First-principles data

When Co3Mn4Rh(100) (space group No. 139) (4.0 Å film) is calculated with PBEsol+DMFT, the max. long-lived d moment (PM state) is 3.977 Bohr magnetons and the largest instantaneous d-electron local moment is 4.051 Bohr magnetons. When neutral V_Cd (site 1 of 4) in Cd4Hg2S3Te3 (space group No. 1) (24-atom cell, from the pure elements) is calculated with TPSS (remark: doubtful: it includes the strain energy of another functional's geometry), the E_f is 2.18 eV. We ran DFT-LDA on Ni_Co in AgCoY2 (space group No. 123) (1 in 8) (remark: doubtful: it includes the strain energy of another functional's geometry) and found that its substitution energy E_sub is -0.42 eV. We ran EAM (force field) on Mo3TaTi (space group No. 42) and found that its lowest optical-branch frequency at the BZ center (negative for an imaginary mode) is 66.82 cm⁻¹.